Calculated properties

RhNiSi4 (P4/mmm) | LAK (remark: doubtful: it includes the strain energy of another functional's geometry) | energy of mixing from NiSi2 and RhSi2 in the Fm-3m structure -30.20 meV/atom